First-principles data

crystal	symmetry	functional	density [g/cm3]	⟨dNN⟩ [Å]	a-axis lattice constant [Å]	b-axis lattice constant [Å]	cell length c [Å]	mean Hg–neighbor distance (4 nearest neighbors) [Å]
Zn3Hg5Se4Te4	P1	r²SCAN	7.089	2.579	6.188	6.234	13.04	2.756